Simulation summary

| formula | system | functional | remark | ¹¹⁵In NQCC (C_Q) [MHz] |
|---|---|---|---|---|
| amorphous InGaZnO4 of low density (4.75 g/cm³) | In atom (bonded to 5 O; 3.55 Å from the defect) at an O vacancy (charge 0; the missing O was bonded to 2 In, 1 Ga and 1 Zn; nearest metals Zn at 1.8 Å, Ga at 1.9 Å, In at 2.6 Å, In at 2.6 Å and Ga at 3.3 Å) | HSE06 on r²SCAN geometries | such values missed their lab check, which had only other elements; a learned potential made the glass | 102 |